Calculated properties

We ran PBEsol+SOC on Ni5Si (Cmmm) (FM ordering) and found that its magnetic moment is 0.09 μB per atom. We ran PBEsol on Ni2Co3Fe3 (P4mm) and found that its magnetic moment is 1.77 μB per atom. When Pt5Pd3Fe (Imm2) (FM ordering) is calculated with TASK, the magnetic moment is 0.67 μB per atom. When CuFeSi (Cmcm) is calculated with PBEsol, the magnetic moment is 0.00 μB per atom. We ran BEEF-vdW on CsYMnCl6 (P-31m) and found that its magnetic moment is 0.56 μB per atom. When NiY2O4 (Cmce) is calculated with PBE+U, the magnetic moment is 0.00 μB per atom. When Au3AgNi8 (P-6m2) is calculated with LDA, the magnetic moment is 0.27 μB per atom. When Ni6Co3Fe5 (Cm) is calculated with r2SCAN, the magnetic moment is 1.63 μB per atom.